Computed values

- tetragonal GeSnSTe (P4/mmm): GGA-PBEsol calculated density 5.812 g cm⁻³, average nearest-neighbor distance 2.900 Å, cell parameter a 4.102 Å, cell length c 5.961 Å, mean bond length between the Ge site and its 6 nearest neighbours 2.927 Å
- gamma-Si3N4 (Fd-3m), (110)-plane biaxial strain: -1.6%: r²SCAN calculated density 4.143 g cm⁻³, average nearest-neighbor distance 1.782 Å, minimum first-shell coordination distance d_min of Si 1.746 Å, maximum distance from Si to its first-shell neighbors 1.868 Å, out-of-plane strain normal to (110) 0.520 % [experiment: unstrained Si3N4 (γ (cubic spinel), Fd-3m): density = 4.012 g/cm³ (polycrystal)]
- trigonal ZrCaCSe (P3m1): GGA-PBE calculated density 3.482 g cm⁻³, average nearest-neighbor distance 2.271 Å, cell parameter a 4.261 Å, cell length c 6.741 Å, mean bond length between the Ca site and its 3 nearest neighbours 2.555 Å
- monoclinic Ti2SnPb3O9 (Cm): LDA calculated density 8.743 g cm⁻³, average nearest-neighbor distance 2.013 Å, cell parameter a 9.797 Å, b-axis lattice constant 5.554 Å, cell length c 6.842 Å, interaxial angle β in the conventional cell 90.99 degrees
- trigonal BiZnHgI (P3m1): PBE+D3(BJ) calculated density 7.051 g cm⁻³, average nearest-neighbor distance 2.782 Å, cell parameter a 4.626 Å, cell length c 7.648 Å, mean bond length between the Bi site and its 4 nearest neighbours 2.707 Å
- monoclinic ZrSi2O6 (C2): GGA-PBE calculated density 2.746 g cm⁻³, average nearest-neighbor distance 1.669 Å, cell parameter a 9.981 Å, b-axis lattice constant 5.003 Å, cell length c 5.898 Å, interaxial angle β in the conventional cell 91.86 degrees
- monoclinic In5PAs2Sb2 (Cm): GGA-PBE calculated density 5.258 g cm⁻³, average nearest-neighbor distance 2.686 Å, cell parameter a 23.22 Å, b-axis lattice constant 4.470 Å, cell length c 6.314 Å, interaxial angle β in the conventional cell 105.8 degrees
- trigonal Bi2SrBa3O9 (P-3m1): GGA-PBEsol calculated density 7.119 g cm⁻³, average nearest-neighbor distance 2.275 Å, cell parameter a 6.109 Å, cell length c 7.662 Å, mean bond length between the Bi site and its 6 nearest neighbours 2.105 Å
- trigonal AlGa3Sb4 (P3m1): GGA-PBE calculated density 4.991 g cm⁻³, average nearest-neighbor distance 2.690 Å, cell parameter a 4.386 Å, cell length c 14.44 Å, mean bond length between the Sb site and its 4 nearest neighbours 2.693 Å
- L12 Zn3Ti: GGA-PBEsol calculated density 7.108 g cm⁻³, average nearest-neighbor distance 2.721 Å, cell parameter a 3.849 Å, mean bond length between the Zn site and its 12 nearest neighbours 2.721 Å [experiment: a = 3.932 Å (Cu3Au type (L1_2), X-ray diffraction)]
- AlGa2N3 (Cc): r²SCAN calculated density 5.205 g cm⁻³, average nearest-neighbor distance 1.907 Å, cell parameter a 5.462 Å, b-axis lattice constant 9.460 Å, cell length c 5.461 Å, interaxial angle β in the conventional cell 109.5 degrees
- FeSi-type RuSi (P213): GGA-PBEsol calculated density 8.314 g cm⁻³, average nearest-neighbor distance 2.380 Å, cell parameter a 4.690 Å, mean bond length between the Ru site and its 7 nearest neighbours 2.520 Å [experiment: density = 8.3 g/cm³ (cubic, T^4), a = 4.7 Å (cubic, T^4)]
- monoclinic AlGa5NAs5 (Pm): GGA-PBE calculated density 4.994 g cm⁻³, average nearest-neighbor distance 2.311 Å, cell parameter a 6.795 Å, b-axis lattice constant 3.904 Å, cell length c 9.580 Å, interaxial angle β in the conventional cell 90.49 degrees
- tetragonal TaLaCa2N4 (I-4m2): GGA-PBEsol calculated density 6.730 g cm⁻³, average nearest-neighbor distance 2.248 Å, cell parameter a 4.706 Å, cell length c 10.16 Å, average distance from the Ca site to the atoms in its nearest-neighbour shell 2.408 Å
- trigonal LiCsSO (P3m1): GGA-PBE calculated density 2.983 g cm⁻³, average nearest-neighbor distance 2.166 Å, cell parameter a 4.841 Å, cell length c 10.31 Å, average distance from the Cs site to the atoms in its nearest-neighbour shell 3.231 Å
- monoclinic Nb2HfCN2 (C2/c): GGA-PBEsol calculated density 10.16 g cm⁻³, average nearest-neighbor distance 2.181 Å, cell parameter a 5.410 Å, b-axis lattice constant 9.534 Å, cell length c 5.418 Å, interaxial angle β in the conventional cell 109.0 degrees
- NbN (Fm-3m): GGA-PBE calculated density 8.280 g cm⁻³, average nearest-neighbor distance 2.205 Å, cell parameter a 4.410 Å, minimum Nb–neighbor distance d_min 2.205 Å [experiment: density = 8.41 g/cm³ (fcc, from lattice parameter), a = 4.394 Å (NaCl type, 298 K)]
- Hf3ZrC3P (Pmmm): r²SCAN calculated density 10.33 g cm⁻³, average nearest-neighbor distance 2.344 Å, cell parameter a 3.365 Å, b-axis lattice constant 4.842 Å, cell length c 6.845 Å, mean bond length between the P site and its 6 nearest neighbours 2.494 Å
- trigonal MoTiN2 (P-3m1): GGA-PBE calculated density 7.214 g cm⁻³, average nearest-neighbor distance 2.146 Å, cell parameter a 2.864 Å, cell length c 5.569 Å, mean bond length between the Ti site and its 6 nearest neighbours 2.131 Å
- hexagonal Ba3B (P63/mcm): PBE+D3(BJ) calculated density 3.777 g cm⁻³, average nearest-neighbor distance 2.952 Å, cell parameter a 7.725 Å, cell length c 7.194 Å, mean bond length between the B site and its 6 nearest neighbours 2.952 Å
- orthorhombic LaMg2 (Immm): r²SCAN calculated density 3.731 g cm⁻³, average nearest-neighbor distance 3.227 Å, cell parameter a 3.421 Å, b-axis lattice constant 3.468 Å, cell length c 14.07 Å, minimum Mg–neighbor distance d_min 3.131 Å [experiment: LaMg2 (Fd-3m): density = 3.677 g/cm³]
- NaAu2 (Fd-3m), -1.5% biaxial strain in the (001) plane: GGA-PBE calculated density 11.20 g cm⁻³, average nearest-neighbor distance 2.928 Å, minimum first-shell coordination distance d_min of Na 3.253 Å, maximum distance from Na to its first-shell neighbors 3.425 Å, out-of-plane strain normal to (001) 1.840 %
- CdCuAl4O8 (F-43m), -1% biaxial strain in the (001) plane: GGA-PBE calculated density 4.752 g cm⁻³, average nearest-neighbor distance 1.948 Å, minimum first-shell coordination distance d_min of Cu 2.022 Å, maximum distance from Cu to its first-shell neighbors 2.022 Å, out-of-plane strain normal to (001) 1.384 %
- cubic TiSrO3 (Pm-3m), under uniaxial strain of -1.5% in the [001] direction: GGA-PBEsol calculated density 5.194 g cm⁻³, average nearest-neighbor distance 2.097 Å, minimum first-shell coordination distance d_min of Sr 2.739 Å, maximum distance from Sr to its first-shell neighbors 2.765 Å, average lateral strain 0.359 % [experiment: unstrained TiSrO3 (Pm-3m): density = 5.1 g/cm³]
- tetragonal Al3NiCoIr (P4mm): GGA-PBEsol calculated density 8.873 g cm⁻³, average nearest-neighbor distance 2.491 Å, cell parameter a 2.920 Å, cell length c 8.576 Å, mean bond length between the Co site and its 14 nearest neighbours 2.653 Å
- tetragonal Pb2TeS (P4/mmm): GGA-PBE calculated density 8.560 g cm⁻³, average nearest-neighbor distance 3.251 Å, cell parameter a 3.776 Å, mean bond length between the Pb site and its 13 nearest neighbours 3.469 Å
- monoclinic Cr3WO12 (Pm): rVV10 calculated density 4.531 g cm⁻³, average nearest-neighbor distance 1.689 Å, cell parameter a 4.113 Å, b-axis lattice constant 3.524 Å, cell length c 13.45 Å, interaxial angle β in the conventional cell 90.25 degrees
- monoclinic Hf2SiN3 (C2/m): GGA-PBEsol calculated density 11.48 g cm⁻³, average nearest-neighbor distance 2.043 Å, cell parameter a 13.35 Å, b-axis lattice constant 2.942 Å, cell length c 6.401 Å, interaxial angle β in the conventional cell 100.4 degrees
- cubic NiCoV6 (Pm-3): GGA-PBE calculated density 6.967 g cm⁻³, average nearest-neighbor distance 2.389 Å, cell parameter a 4.655 Å, mean bond length between the Co site and its 12 nearest neighbours 2.600 Å
- Fe2PdPt3Ni2 (Cmmm): GGA-PBEsol calculated density 14.58 g cm⁻³, average nearest-neighbor distance 2.622 Å, cell parameter a 7.250 Å, b-axis lattice constant 7.600 Å, cell length c 3.808 Å, mean bond length between the Pd site and its 12 nearest neighbours 2.646 Å
- trigonal GeSc3SbS7 (P3m1): rVV10 calculated density 3.444 g cm⁻³, average nearest-neighbor distance 2.604 Å, cell parameter a 3.809 Å, cell length c 21.25 Å, mean bond length between the Sc site and its 6 nearest neighbours 2.639 Å
- tetragonal TiZrPb2O6 (P4/mmm): GGA-PBE calculated density 7.912 g cm⁻³, average nearest-neighbor distance 2.162 Å, cell parameter a 4.100 Å, cell length c 8.111 Å, mean bond length between the Zr site and its 6 nearest neighbours 2.078 Å